Crystal	Space group	System	Functional	Remark	Result
BeTe	F-43m	electrons	HSE06 + spin-orbit coupling	-	Seebeck coefficient at 600 K and a carrier concentration of 1e+18 cm⁻³ -583 μV K⁻¹; Seebeck coefficient at 600 K and a carrier concentration of 1e+19 cm⁻³ -386 μV K⁻¹; Seebeck coefficient at 600 K and a carrier concentration of 1e+20 cm⁻³ -198 μV K⁻¹; Seebeck coefficient at 600 K and a carrier concentration of 1e+21 cm⁻³ -68 μV K⁻¹
rhombohedral Bi2GeSe4	R-3m	holes	r2SCAN + spin-orbit coupling	The undoped crystal's own electrons and holes change the coefficient by 10 μV/K or more up to 10¹⁹ per cm³ at 600 K and up to 10²⁰ at 900 K, and the second set's often at heavier doping and lower temperature too. Those values hang on the gap, and on giving electrons and holes the same relaxation time. r2SCAN usually makes a gap too narrow. HSE06 gives these bands a gap of 0.33 eV	Seebeck coefficient at 900 K and a carrier concentration of 1e+18 cm⁻³ 52 μV K⁻¹; Seebeck coefficient at 900 K and a carrier concentration of 1e+19 cm⁻³ 150 μV K⁻¹; Seebeck coefficient at 900 K and a carrier concentration of 1e+20 cm⁻³ 306 μV K⁻¹; Seebeck coefficient at 900 K and a carrier concentration of 1e+21 cm⁻³ 153 μV K⁻¹